the C54 titanium disilicide(001) surface (space group No. 70) (10.6 Å thick) was studied in PET-OMat-S (machine-learned potential), where its γ_surf equals 1.70 J m-2.
the ordered W0.5Mo0.5(010) surface (space group No. 25) (20.0 Å thick) was studied in DFT (r2SCAN), where its γ_surf equals 3.28 J m-2.
the yttrium niobate(001) surface (space group No. 13) (10.5 Å thick) was studied in RPBE (remark: doubtful: it includes the strain energy of another functional's geometry), where its γ_surf equals 0.56 J m-2.
Within optB88-vdW, the Sc2InN3(11-20) surface (space group No. 156) (6.9 Å thick) (remark: doubtful: it includes the strain energy of another functional's geometry) is found to have a γ_surf of 1.73 J m-2.
Within PBEsol+D3(BJ), the ordered Cd0.5Zn0.5O(11-20) surface (space group No. 156) (5.2 Å thick) (remark: doubtful: it includes the strain energy of another functional's geometry) is found to have a γ_surf of 1.04 J m-2.
Within MACE-MPA-0 (machine-learned potential), the (110) surface of CoNi4Al5 (space group P4/m) (18.3 Å film) is found to have a γ_surf of 2.19 J m-2.
the beta-manganese pyrovanadate(110) surface (10.2 Å thick) was studied in MACE-MPA-0 (machine-learned potential), where its γ_surf equals 0.46 J m-2.
the palladium(II) selenide(11-20) surface (space group No. 194) (3.9 Å thick) was studied in MS2 (remark: doubtful: it includes the strain energy of another functional's geometry), where its γ_surf equals 0.49 J m-2.